tin at the Σ5 (001) twist grain boundary in body-centered cubic molybdenum, substituting for Mo 0.4 Å from the boundary plane, one solute atom per 0.99 nm² by r2SCAN (remark: this method missed its lab check) -> solute binding energy relative to a substitutional site in bulk Mo, negative if bound -0.54 eV
S segregant at the N-terminated Mo(110)/TiN(111) coincidence interface, one solute atom per 0.98 nm², matched at 14:13 surface cells, rotated by 0.8°, TiN strained by 0.2% and -2.7% by PBEsol (remark: not checked against measurements; an idealized interface, with no sites tried inside the TiN) -> min E_seg vs. substitutional solute in bulk Mo (E_seg < 0: segregation favored) -0.33 eV